Computed values

r²SCAN predicts that monoclinic Ra$_{2}$SiO$_{4}$ (C2/m, #12) has a volume of 17.5 Å³/atom.

r²SCAN+rVV10 predicts that monoclinic MgZnNiPtS$_{4}$ (Pm, #6) has a volume of 17.7 Å³/atom.

r²SCAN+rVV10 gives LaMg3As3 (P63mc) a volume of 25.2 Å³/atom.

r²SCAN predicts that Cr2OsC (R-3m) (no spin) has a volume of 10.7 Å³/atom.

r²SCAN+rVV10 gives Mn3As2 (C2/m) a volume of 18.3 Å³/atom.

r²SCAN gives MnPd5Pt3 (P31m) a volume of 15.0 Å³/atom.

r²SCAN gives MgBeH4 (Cmcm) a volume of 8.9 Å³/atom.

r²SCAN+rVV10 predicts that TiSn2As4 (P-3m1) has a volume of 24.8 Å³/atom.